At the DFT (PBE) level, the (010) surface of monoclinic zirconia in P2₁/c (7.8 Å thick layer) shows an E_vac − E_VBM of 3.67 eV.
According to PBE+D3(BJ), the (112̄0) surface of In₄As₃Sb in P3m1 (8.9 Å thick layer) has an E_vac − E_VBM of 4.86 eV.
According to DFT (PBEsol), the (11-20) surface of NaInSe2 in R-3m (5.9 Å film) has an E_vac − E_VBM of 4.69 eV.
At the HSE06@PBE level, the (100) surface of HZO in Pmmn (5.4 Å thick layer) shows an E_vac − E_VBM of 5.87 eV.
At the r2SCAN meta-GGA level, the (010) surface of magnesium metavanadate in C2/m (6.9 Å thick layer) shows an E_vac − E_VBM of 7.96 eV.
At the DFT (PBE) level, the (0001) surface of scandium oxide in R3̄c (7.1 Å thick layer) shows an E_vac − E_VBM of 8.48 eV.
According to DFT (PBEsol), the (0001) surface of tin dioxide in P3₁21 (10.4 Å thick layer) has an E_vac − E_VBM of 7.38 eV. As measured, SnO2 (P42/mnm) has an ionisation energy of 7.9 eV.
According to RPBE, a two-dimensional crystal of Ta₂Rh₂TeS₇ (remark: doubtful) has an E_vac − E_VBM of 5.30 eV.
According to PBE+D3(BJ), a two-dimensional crystal of Hf₂ZrTi₂S₁₀ in C2 (thickness 1 layer) has an E_vac − E_VBM of 6.12 eV.
According to r2SCAN meta-GGA, the (112̄0) surface of CuPt-ordered InGaAs₂ in R3m (4.2 Å thick layer) has an E_vac − E_VBM of 5.40 eV.
At the DFT (PBE) level, the (11-20) surface of HgSnNP in P3m1 (7.9 Å film) shows an E_vac − E_VBM of 5.17 eV.
According to DFT (PBEsol), the (112̄0) surface of Al₂NP in P3m1 (3.5 Å thick layer) has an E_vac − E_VBM of 5.76 eV.
According to PBE+D3, the (110) surface of SiCO₄ in C222₁ (13.5 Å thick layer) has an E_vac − E_VBM of 8.66 eV.
According to DFT (PBE), the (110) surface of CdSiBi₂ in I4̄2d (11.5 Å thick layer) has an E_vac − E_VBM of 4.13 eV.
According to DFT (PBE), the (0001) surface of GaAlO₃ in R3̄ (13.4 Å thick layer) has an E_vac − E_VBM of 6.54 eV.
According to PBE+D3(BJ), a two-dimensional crystal of W₂Mo₂Se₇Te in Pm (layer count 2) (remark: doubtful) has an E_vac − E_VBM of 5.09 eV.
According to WC, the (112̄0) surface of InBP₂ in R3m (7.4 Å thick layer) has an E_vac − E_VBM of 4.99 eV.
According to DFT (PBE), the (100) surface of α-cristobalite-like CO2 in P41212 (6.1 Å film) has an E_vac − E_VBM of 9.36 eV.
At the PBE+D3 level, the (112̄0) surface of Na₃Li₃Sb₂ in P3m1 (5.1 Å thick layer) shows an E_vac − E_VBM of 2.46 eV.
At the HSE06@PBE level, a two-dimensional crystal of MoSeTe in P3̄m1 (thickness 1 layer) (remark: doubtful) shows an E_vac − E_VBM of 4.88 eV.
According to LAK, the (112̄0) surface of Mg₂CdZnS₄ in R3̄m (5.5 Å thick layer) has an E_vac − E_VBM of 4.81 eV.
At the DFT (PBE) level, the (11-20) surface of GaAl2P3 in P3m1 (7.7 Å film) shows an E_vac − E_VBM of 5.66 eV.
According to r²SCAN+rVV10, a sheet of ZrSe3 in P21/m (1 layer) has an E_vac − E_VBM of 5.55 eV.
At the HSEsol level, the (112̄0) surface of CsNaF₂ in R3̄m (5.7 Å thick layer) shows an E_vac − E_VBM of 6.55 eV.